orthorhombic hafnium titanium nitride HfTiN2(001) (space group Pmmn, no. 59) (slab thickness = 12.5 Å) was studied in PBE, where its density of states within about 0.2 eV of the Fermi level equals 0.525 states/eV per atom.